First-principles data

1. tetragonal CaRh₂Al₂ (P4/nmm), neutral missing rhodium atom (v_{Rh}) (5-fold site), supercell size: 30 atoms: MGGAC density of states within about 0.4 eV of the Fermi level 0.377 states/eV per atom
2. KTlTe2 (I4/mcm): vdW-DF3-opt1 volume 33.3 Å³/atom
3. trigonal NaCu₄S₄ (P3̄m1), neutral antisite sulfur on the copper sublattice (S_{Cu}) (3-fold site), supercell size: 36 atoms: GGA-PBEsol density of states within about 0.4 eV of the Fermi level 0.237 states/eV per atom
4. MgSc6Ir5 (Immm), (001) surface, 6.9 Å film: SevenNet-0 (machine-learned potential) surface energy 1.37 J/m2
5. CdI2-type zirconium ditelluride, antimony-on-zirconium substitution (Sb_{Zr}), 1/9 substitution: r2SCAN+D3(BJ) density of states within about 0.4 eV of the Fermi level 0.261 states/eV per atom
6. rhombohedral ordered PbS₀.₅Te₀.₅ (R3m), copper-on-lead substitution (Cu_{Pb}) (7-fold site), 1/14 substitution: GGA-PBEsol theoretical widest gap near the Fermi level 0.861 eV, theoretical gap between filled and empty levels 0.000 eV
7. tetragonal Co₂CuAl₄ (I4/mmm): EAM (force field) bulk modulus 92 GPa
8. MgY2F8 (C2/m), (010) surface, 10.5 Å film: SevenNet-l3i5+D3(BJ) (machine-learned potential) surface energy 0.77 J/m2
9. tetragonal ordered Ge₀.₂₅Si₀.₇₅ (P4̄m2), (100) slab, film thickness: 9.7 Å, termination: H: HSEsol electron affinity 3.36 eV
10. trigonal BaPtBiO₆ (P312): HSE density of states within about 0.4 eV of the Fermi level 0.572 states/eV per atom
11. rhombohedral BeCd₂ZnS₄ (R3m), (112̄0) slab, 3.8-Å-thick slab: GGA-PBEsol electron affinity 3.63 eV
12. orthorhombic MnVSb₂O₈ (Cmmm): SOGGA (remark: doubtful: it includes the strain energy of another functional's geometry) formation energy -1.70 eV/atom